{"compound": "gas-phase reaction H2O + cyclo[OSiH2OSiH2] → HOSiH2OSiH2OH", "system": "second reactant: a molecular model of a siloxane ring of two Si; surface modeled: silica", "method": "ωB97X-D3(BJ)", "Hirshfeld charge on the Si at the reaction site in the product [e]": 0.47}